Calculated properties

Calculations on an O vacancy near the interface of SiO2 on Si0.5Ge0.5(001) strained to Si (0.9 Å into the Si0.5Ge0.5 from interface 1, total charge 0, reaction: Si-Si + HF → Si-F + H-Si) with HISS + transition-state theory with a kT/h prefactor (remark: one path at one site in one model; not checked against measurements) yield a log10 of the zero-point-corrected reverse rate per second (at 125 °C) of -21.1 and a log10 of the zero-point-corrected reverse rate per second (at 400 °C) of -7.0.
Calculations on a near-interface Ga dangling bond with three As back-bonds at Al₂O₃/In₀.₅Ga₀.₅As(110) (0.8 Å into the In0.5Ga0.5As from interface 2, the lower (110) face of In0.5Ga0.5As against Al2O3, total charge 0, reaction: Ga-H → bare Ga + H in a nearby bond) with RPBE + transition-state theory with a kT/h prefactor (remark: one path at one site in one model; the bonds that change differ from those named; the products have a lower arrangement; not checked against measurements) yield a log10 of the zero-point-corrected reverse rate per second (at 125 °C) of 7.9 and a log10 of the zero-point-corrected reverse rate per second (at 400 °C) of 10.2.